{"compound": "Ga2AlAs3", "space_group": "P-4m2", "system": "+1.5% biaxial strain in the (110) plane", "method": "GFN1-xTB (tight binding)", "atomic volume [Å³/atom]": 23.5}